compound & space group & expt. & functional & result \\
\hline
Ta & Im-3m & Poisson's ratio = 0.35 (bcc, soft annealed), longitudinal speed of sound = 4100 m/s (bcc), transverse speed of sound = 2036 m/s, or 2.036 km/s (293 K), Debye temperature = 245 K (bcc, 298 K) & PBEsol & ω$_{max}$(Γ) of the simulation cell 168.6 cm⁻¹; Hill-averaged Poisson ratio 0.353; polycrystalline longitudinal elastic wave velocity v$_{l}$ 4.206 km/s; isotropic aggregate V$_{S}$ 2.006 km/s; θ$_{D}$ from elastic constants 257.9 K \\
MgCN2 & C2/m & - & PET-OMAD-S (machine-learned potential) & ω$_{max}$(Γ) of the simulation cell 2123 cm⁻¹ \\
antifluorite dilithium selenide & - & - & PBEsol & ω$_{max}$(Γ) of the simulation cell 351.8 cm⁻¹ \\
CsCl-type ScPd & - & Debye temperature = 310 K (CsCl type, calorimetric, extrapolated to 0 K) & PBEsol & ω$_{max}$(Γ) of the simulation cell 244.3 cm⁻¹; Hill-averaged Poisson ratio 0.347; polycrystalline longitudinal elastic wave velocity v$_{l}$ 5.003 km/s; isotropic aggregate V$_{S}$ 2.421 km/s; θ$_{D}$ from elastic constants 312.4 K \\